Within r2SCAN+rVV10//rev-vdW-DF2, the elementary step SiHF3* + * → SiF3* + H* on Mo3Si(110) with Si termination (remark: the same calculation in rev-vdW-DF2 missed its lab check; the top lies below the separated reactants or products) is found to have an activation barrier relative to the adsorbed reactant of 0.03 eV and a transition-state energy relative to the gas-phase reactant of -0.89 eV. N on O's site next to W on In's site in bixbyite In2O3 [Ia-3] (charge +2, on the In site with 6 O at 2.13 to 2.23 Å, atom: O with 1 W at 1.91 Å and 3 In at 2.29 to 2.42 Å, 1.9 Å from the defect) was studied in HSE06 ΔSCF on r2SCAN geometries (remark: such values missed their lab check), where its EB(O 1s) − EB(O 1s, perfect crystal) equals 1.48 eV. Within HSE06, O vacancy near the amorphous SiO2/amorphous InGaZnO4 interface (2.2 Å into the amorphous InGaZnO4 from interface 2, total charge 0, reaction: the O vacancy + H2 → 2 H on its cations) (remark: one path at one site in one model; the products have a lower arrangement; not checked against measurements) is found to have an energy of the transition state relative to the final state of 1.27 eV and a total-energy change from initial to final state of -0.36 eV. Within HISS, interstitial H near the interface of HfO2/SiO2 on Si(001) (in amorphous SiO2, 0.2 Å from interface 1 (SiO2 on the top Si(001) surface), bonded to 2 Si for q = +1 and 1 Si for q = -1) (remark: one site in one model; a metastable level in HSE06; its depth differs with its charge; the same calculation in HSE06 missed its lab check) is found to have a thermodynamic transition level ε(+1/0) relative to the Si valence band maximum of 0.93 eV. InGaZnO4:Si (R3m) at a doping concentration of 4.9×10²⁰ cm⁻³ (4% of In replaced) (crystal with separate Ga and Zn layers, neutral dopants in a periodic supercell, undoped r2SCAN lattice parameters, without SOC) was studied in TASK on r2SCAN geometries (remark: not checked against measurements), where its Fermi energy above the conduction band edge for jellium doping of the pure host to the same electron density equals 0.718 eV. Within harmonic transition-state theory on RPBE//rev-vdW-DF2, the reaction SiI4* → SiI3* + I* on Si-terminated TiSi(210) (axes b < c < a) (remark: an adsorbate has partly split; it probably has a faster way to split) is found to have a log10 of the forward rate constant in s⁻¹ at 200 °C of 11.5, a log10 of the forward rate constant in s⁻¹ at 300 °C of 11.7, a log10 of the forward rate constant in s⁻¹ at 400 °C of 11.7 and a log10 of the reverse rate constant in s⁻¹ at 300 °C, per site at unit coverages of 7.0. Within CCSD(T)//ωB97X-D3(BJ), O⁻ production by DEA to gas-phase TeO2Br with TeOBr as the neutral fragment (remark: not checked against measurements) is found to have a thermochemical threshold Eth(0 K) of 1.09 eV. Within HSE06 on r2SCAN geometries, an O atom (bonded to 2 In, 1 Ga and 1 Zn; 2.53 Å from the defect) at interstitial H (charge -1; as H on metal; nearest metals Zn at 1.8 Å, In at 1.9 Å, Zn at 2.5 Å, In at 3.4 Å and Zn at 3.5 Å) in a-InGaZnO4 (cooling rate 3 K/ps) (remark: such values missed their lab check; a learned potential made the glass; usually not the lowest form at this charge; includes a lasting rearrangement of the glass) is found to have a nuclear quadrupole coupling constant C_Q of ¹⁷O of 2.58 MHz. Within HSE06, As(i) diffusion in o-hafnium(IV) oxide [Pca21, orthorhombic] (path: the lowest for long-range travel along one line, charge -1) (remark: a rival form or path lies close; not checked against measurements) is found to have an activation volume for migration (positive when the barrier increases with pressure) of -3.3 Å³, a biaxial strain sensitivity of the activation energy for migration, (001) plane, tension positive of 198 meV/% and a strain derivative of the migration barrier for uniaxial stress along [100] (tensile strain positive) of 32 meV/%. Within r²SCAN, hexagonal aluminium nitride [P63mc, hexagonal] (wurtzite-type, uniaxial deformation normal to (11-20) without Poisson relaxation) is found to have a small-strain longitudinal modulus of 411 GPa. Within r2SCAN+rVV10, a single Nb adatom on the Cu(111) surface (prior to any reaction with the substrate) (remark: this method missed its lab check) is found to have a binding energy relative to the free atom (positive = bound) of 3.43 eV. N(CH3)2 on Al/Ir-terminated IrAl(110) was studied in RPBE//rev-vdW-DF2 (remark: the same calculation in rev-vdW-DF2 missed its lab check), where its formation energy E_f with respect to gaseous CH4, NH3 and H2 equals 2.59 eV. An In atom (bonded to 6 O; 3.94 Å from the defect) at an O vacancy holding two H (charge +2; as one H on metal and a hydroxyl; the missing O was bonded to 3 In; nearest metals In at 2.0 Å, In at 2.2 Å, In at 2.2 Å, Ga at 3.0 Å and Zn at 3.1 Å) in a-In–Ga–Zn–O with cation ratio In:Ga:Zn = 4:2:3 was studied in LAK on r2SCAN geometries (remark: such values missed their lab check, which had only other elements; a learned potential made the glass), where its ¹¹⁵In quadrupolar coupling constant C_Q equals -150 MHz. A surface Mo atom (bonded to O and 10 Mo, and to N of the adsorbate; 1.1 Å below the adsorbate-free surface's top heavy atom; one of 2 alike) beside intact adsorbed NH2 on Mo(110), with half a layer of O in threefold hollows (2×1) (coverage 0.89 per nm²) was studied in RPBE ΔSCF on r2SCAN+rVV10 geometries, where its Mo 3d5/2 BE (vs. EF, one-point calibration to experiment) equals 228.09 eV and its Mo 3d5/2 BE shift from the substrate signal equals 0.20 eV. Antisite nickel on the silicon sublattice (NiSi) in B31 nickel monosilicide was studied in r²SCAN (remark: not checked against measurements), where its P_min, lowest principal value of the elastic dipole tensor Pij (P > 0 for expansion) equals -5.0 eV, its intermediate eigenvalue of the elastic dipole tensor (positive for lattice expansion) equals -3.5 eV and its highest principal component of the elastic dipole tensor, P_max (positive for expansion of the host) equals 2.4 eV. Within optB88-vdW//rev-vdW-DF2, the reaction NbCp2* → Nb(cyclo[CCHCHCHCH])(Cp)* + H* on Si-terminated NbSi2(10-12) (remark: the same calculation in rev-vdW-DF2 missed its lab check) is found to have an activation barrier relative to the adsorbed reactant of 0.22 eV. the cubic platinum dialuminide(310) surface [Fm-3m, cubic] was studied in optB88-vdW//rev-vdW-DF2 (remark: not checked against measurements), where its workfunction equals 4.46 eV. Within ωB97M-V//ωB97X-D3(BJ), the gas-phase dissociation Mo(CO)2(PF3) → Mo(CO)(PF3) + CO (remark: not checked against measurements; far from the other functionals; a ground state's spin is unsure) is found to have a BDE(0 K) of 2.46 eV. H2O adsorbed on fluorinated wurtzite ZnO(0001), with 5.6 bridging F per nm² (molecularly adsorbed at 0.92 per nm²) was studied in r2SCAN+rVV10 (remark: the slab has an unscreened polarization field; a bond of the surface opens), where its net Bader charge of the adsorbate equals 0.06 e and its shift in the local vacuum level above the surface upon adsorption equals -0.07 eV. Within PBEsol + Boltzmann transport with a constant mean free path, orthorhombic rhodium monoarsenide [Pnma, orthorhombic] (r2SCAN cell and atomic positions, with c > a > b) (remark: the same calculation in r2SCAN missed its lab check; the mean Hall coefficient's sign depends on the scattering that is assumed) is found to have an ordinary RH at 295 K (H ∥ a, low-field limit, negative if electron-like) of -2.31 ×10⁻¹⁰ m³/C, a normal Hall coefficient at 295 K (low field along b, negative for n-type conduction) of -1.28 ×10⁻¹⁰ m³/C, a low-field ordinary RH (295 K, H ∥ c) of -4.53 ×10⁻¹⁰ m³/C and a direction-averaged initial slope dρ_H/dB of the ordinary Hall resistivity at 295 K (negative if electron-like) of -2.71 ×10⁻¹⁰ m³/C. Within HSE06, a lattice vacancy paired with oxygen at an interstitial site (V(Si)–O(i)) in elemental silicon (charge +1, spin 1/2, about C2v symmetry, nucleus: O with 2 Si at 1.71 Å, part of the defect, 3.23 Å from the atom with the most spin) is found to have a PAW-sphere p spin population of the atom of 0.012 electrons. The band of the symmetric Ru-O stretch of O bonded to three Ru (one mode per cell) at the reacting site after the step MoO2Cl2 → MoOCl2* + O* on bare (0001)-oriented Ru (cell area 1.0 nm²) was studied in rev-vdW-DF2 (remark: such values missed their lab check in r2SCAN+rVV10; the product may have lower forms), where its band position (harmonic approximation) equals 515 1/cm. Within ωB97M-V//r2SCAN+rVV10, the reaction O-VOCl2* + H2O → O-VOCl(OH)* + HCl (co-reactant's ligand exchange; following O-H* + VOCl3 → O-VOCl2* + HCl; the grafted V is bonded to one O of the surface) on alpha-cristobalite SiO2 (101) surface, single silanol coverage 4.9 /nm² (1.63 nm² surface cell) (remark: not checked against measurements) is found to have a binding energy before reaction (negative if bound) of -0.62 eV, a reaction energy with both reactants and products at infinite separation of 0.17 eV, a reaction energy ΔE, separated reactants → separated products, at the most favorable site found of 0.00 eV, a reaction energy from separated reactants to adsorbed products, before desorption of -0.27 eV and a desorption energy E_des (gaseous product) of 0.43 eV. Within r2SCAN-D4//ωB97X-D3(BJ), the electron-induced cleavage of a free NbCl5(OH2) molecule into neutral NbCl5, the H2O⁺ fragment ion and 2 outgoing electrons (remark: not checked against measurements) is found to have a thermochemical threshold Eth(0 K) of 12.99 eV.